[r2SCAN] RbBiZnF6 in P-31c: valence-band separation Ev1 − Ev2 = 0.00 eV